DFT results

hexagonal CrAs (P63/mmc, #194) | r²SCAN | lightness (L*): 71 | CIE a*: -1 | color parameter b*: -4 | chroma C*: 4
monoclinic Tl3LiSb2Se6 (C2/m, #12) | r2SCAN+rVV10 | lightness (L*): 75 | CIE a*: -3 | color parameter b*: -1 | chroma C*: 3
tetragonal SnLaCa (P4/nmm, #129) | r²SCAN | lightness (L*): 73 | CIE a*: 3 | color parameter b*: -6 | chroma C*: 7
trigonal CaAg2Cs3Cl9 (P-3m1, #164) | r2SCAN+rVV10 | lightness (L*): 40 | CIE a*: 12 | color parameter b*: 40 | chroma C*: 42
rhombohedral Ga6RhNiBa2 (R-3m, #166) | r²SCAN | lightness (L*): 80 | CIE a*: 1 | color parameter b*: 1 | chroma C*: 2
monoclinic La6Ge2BiSe3 (C2/m, #12) | r2SCAN+rVV10 | lightness (L*): 63 | CIE a*: 0.00 | color parameter b*: -3 | chroma C*: 3
cubic Cu3AgLi4F12 (Im-3, #204) | r2SCAN+U | lightness (L*): 31 | CIE a*: -8 | color parameter b*: 4 | chroma C*: 9
LaRh3Bi2 (P21/m) | r²SCAN | lightness (L*): 73 | CIE a*: 4 | color parameter b*: 4 | chroma C*: 5
orthorhombic SbAs3 (Pmm2, #25) | r²SCAN | lightness (L*): 83 | CIE a*: 0.00 | color parameter b*: -2 | chroma C*: 2
Ta3NiB7 (Cmcm) | r²SCAN | lightness (L*): 81 | CIE a*: 0.00 | color parameter b*: 2 | chroma C*: 2
K4Ag3Cl10 (I4/mmm) | r2SCAN+rVV10 | lightness (L*): 41 | CIE a*: 22 | color parameter b*: 40 | chroma C*: 46
Rh2ZnGa (P4/mmm) | r²SCAN | lightness (L*): 76 | CIE a*: -1 | color parameter b*: 0.00 | chroma C*: 1